Formula, Space group, System, expt., Functional, Remark, Valence band maximum below the vacuum level [eV]
RbLi2F3, "I4/mmm, #139", "(100)-oriented surface, 3.9 Å film", -, hybrid DFT (HSE06), -, 8.30
SrCaMgP2, -, "(110)-oriented film, about 8 Å thick (on the ordered crystal's own axes), with Cd for the outermost Ca", -, MGGAC, -, 4.13
GaSBr, "Pmn21, #31", "isolated sheet, 3 layers", -, HSE06+D3, -, 7.46
IrF4, "Fdd2, #43", "(100)-oriented surface, 11.7 Å film", -, HISS, -, 7.50
MnZnF4, "P21/c, #14", "(010)-oriented surface, 9.6 Å film", -, DFT-PBEsol, not the ground state, 5.66
Co2BiO6, P-31m, "(11-20) surface, 9.7 Å film", -, hybrid DFT (HSE06), -, 7.09
AgZn2GaS4, "I-42m, #121", "(100)-oriented surface, 11.0 Å film", -, hybrid DFT (HSE06), -, 6.82
K2S3, Cmc21, "(100) surface, 14.3 Å film", -, hybrid DFT (HSE06), -, 5.29
In3Al2N2P3, "R3m, #160", "(11-20)-oriented surface, 3.8 Å film", -, hybrid DFT (HSE06), -, 6.21
Ba2CdP2, "Cmc21, #36", "(100)-oriented surface, 8.9 Å film", -, hybrid DFT (HSE06), -, 3.53
Ba2NH, "P-3m1, #164", "(11-20)-oriented surface, 3.9 Å film", -, SCAN, -, 1.80
ZrTi2Se6, "C2/m, #12", "isolated sheet, 1 layer", -, r2SCAN+D3(BJ), -, 5.49
RbLi2InCl6, "R-3, #148", "(11-20)-oriented surface, 9.6 Å film", -, vdW-DF-C09, -, 7.21
TlHfS2F, "P21/m, #11", "(010)-oriented surface, 7.3 Å film", -, HLE16, -, 7.16
BaAgSn, "P213, #198", "(001)-oriented surface, 7.3 Å film", -, hybrid DFT (HSE06), doubtful: this k-mesh is coarse for a metal, 2.52
In5GaP6, "C2, #5", "(100)-oriented surface, 12.3 Å film", -, r2SCAN+D3(BJ), -, 5.37
LiAgC2, "P-6m2, #187", "(11-20)-oriented surface, 5.6 Å film", -, DFT-PBEsol, -, 5.87
ZnPo, "F-43m, #216", "(110)-oriented surface, 15.5 Å film", -, DFT-PBEsol, -, 4.65
AgP3O8, "C2/m, #12", "(110)-oriented surface, 12.3 Å film", -, HISS, -, 8.15
SnS2, "I-42d, #122", "(110)-oriented surface, 10.1 Å film", SnS2 (P-3m1): ionisation energy 6.54 eV, sX-LDA, -, 7.23
CaH2PbO2Br2, Cm, "(010) surface, 5.8 Å film", -, HSEsol, -, 7.07
Au4Si, -, "(110)-oriented film, about 8 Å thick, with Cu for the outermost Au", -, MS-PBEl, -, 4.72
Tl2PdClBr3, Amm2, "(010) surface, 10.1 Å film", -, optB88-vdW, -, 5.45
AlB3P2As2, P3m1, "(11-20) surface, 5.1 Å film", -, DFT (r2SCAN), -, 5.47